Calculated properties

MS2 gives a sheet of VReS₄ (remark: doubtful: it includes the strain energy of another functional's geometry) an E_form of -0.82 eV atom⁻¹.